| crystal | symmetry | case | theory | remark | result |
|---|---|---|---|---|---|
| CaAs<sub>2</sub>P(100) slab | P-1 | - | r²SCAN | - | E<sub>surf</sub> 0.39 J/m² |
| zinc-blende BeTe | - | Ag on Be's site | r2SCAN, against HSE06's band edges | - | E<sub>A</sub> − E<sub>V</sub> 0.37 eV; min(E<sub>T</sub> − E<sub>V</sub>, E<sub>C</sub> − E<sub>T</sub>) for the deepest defect level 0.37 eV |
| BaLa<sub>2</sub>ZnS<sub>5</sub> | I4/mcm | - | r2SCAN+rVV10 | - | volumetric mass density 4.93 g/cm³; E<sub>hull</sub> (compound itself excluded from the hull) -23 meV/atom; cohesive energy E<sub>c</sub> 5.27 eV per atom |
| ScRh<sub>16</sub>Pt<sub>7</sub> | Cm | isolated Sc solute atom | r²SCAN | with the Sc on Rh | impurity solution enthalpy -3.12 eV; E<sub>sol</sub>(dopant) at the solubility limit 1.23 eV; volume change per dopant atom 3.8 Å^3; binding energy E<sub>bind</sub> between a dopant atom and a vacancy 0.06 eV |
| BaPbGeO<sub>4</sub> | P2<sub>1</sub>2<sub>1</sub>2<sub>1</sub> | - | r²SCAN | - | ΔE<sub>f</sub> -2.15 eV per atom |
| Fe<sub>2</sub>Co<sub>3</sub>Ga(10-14) slab | P-3m1 | - | r²SCAN | - | E<sub>surf</sub> 2.41 J/m² |
| MgSb<sub>2</sub>(PO<sub>4</sub>)<sub>2</sub>(OH)<sub>2</sub> | P1 | - | r²SCAN | - | ΔE<sub>f</sub> -1.94 eV per atom |
| Nb6RuPd | Pm-3 | - | r²SCAN | - | ΔE<sub>f</sub> -0.20 eV per atom |
| Ni<sub>5</sub>Ir<sub>6</sub> | P-1 | - | r²SCAN | 68% if the elements aren't told apart | fraction of the Wulff shape covered by the predominant {hkl} family 18 % |
| Bi<sub>4</sub>Cu<sub>3</sub>V<sub>2</sub>O<sub>14</sub>(001) slab | P-1 | - | r2SCAN+U | - | IP 6.35 eV |
| Rh2Pd3 | R-3m | - | r²SCAN | - | incompressibility 212 GPa |
| SrErF<sub>5</sub> | P2<sub>1</sub>/c | - | r2SCAN+rVV10 | with most of the surface rearranged | mean specific surface energy of the Wulff polyhedron 0.72 J/m²; particle flatness (Wulff model) 1.09; elongation of the Wulff shape 1.13; formation energy of a 5 nm nanoparticle -4.352 eV per atom |